First-principles data

NbW3S2Se6 (P1), O_i^{×}, 24-atom cell, from the pure elements by DFT (PBEsol) (remark: doubtful: it includes the strain energy of another functional's geometry) → defect formation energy -0.33 eV
ScInO3 (R32), Va_Sc^{×}, 40-atom cell by DFT-LDA → calculated widest gap in the density of states around E_F 2.567 eV, calculated gap between the highest occupied and lowest unoccupied levels 0.000 eV